Calculated properties

DFT-r2SCAN gives Rb5RhSeO2 in P4/mmm an E_form of -1.15 eV atom⁻¹.

DFT-r2SCAN predicts that Mg3Zn3Se5Te in P3m1 has an E_form of -1.09 eV atom⁻¹.

DFT-PBEsol gives magnesium nitride chloride (Mg2NCl) in P-6m2 (remark: doubtful: it includes the strain energy of another functional's geometry) an E_form of -0.38 eV atom⁻¹.

DFT (LDA) predicts that Pb3S2Br2 in C2/m (remark: doubtful: it includes the strain energy of another functional's geometry) has an E_form of -0.81 eV atom⁻¹.

DFT-HSE06 predicts that Cu4ZnAl in C2/m has an E_form of -0.15 eV atom⁻¹.

mBEEF predicts that GaAl4N2Sb3 in R3m (remark: doubtful: it includes the strain energy of another functional's geometry) has an E_form of -0.04 eV atom⁻¹.

DFT-PBEsol predicts that Sn2Nb2O7 in C2/m has an E_form of -2.17 eV atom⁻¹.

DFT-r2SCAN predicts that TiMoNiGa5 in Pmm2 has an E_form of -0.28 eV atom⁻¹.

DFT-r2SCAN gives Mg2PbZn2Te5 in I-4m2 an E_form of -0.66 eV atom⁻¹.

DFT-HSE06 predicts that K2TeBr4I2 in C2/m has an E_form of -1.05 eV atom⁻¹.

PET-OMat-S (machine-learned potential) predicts that AgCu4PdSn2 in Pmm2 has an E_form of -0.08 eV atom⁻¹.

HSE06+D3(BJ) gives HfSnPtS6 in P3m1 (remark: doubtful: it includes the strain energy of another functional's geometry) an E_form of -0.98 eV atom⁻¹.